{"compound": "clean NiSi(010) (Pnma setting, b the shortest axis)", "system": "surface Ni atom (bonded to 6 Si, and to Si of the adsorbate; 1.3 Å below the adsorbate-free surface's top heavy atom) beside reacted SiH2 (split into SiH (on Ni and Si) and H (on Ni)), at a coverage of 0.89/nm²", "method": "r²SCAN on r²SCAN+rVV10 geometries", "remark": "the thin slab distorts; the surface is metastable, as it has a lower form; other products may be lower", "Bader effective charge of nickel in the ground state [e]": -0.39, "Bader charge on Ni in the core-hole state, including the charge of the hole [e]": -0.01}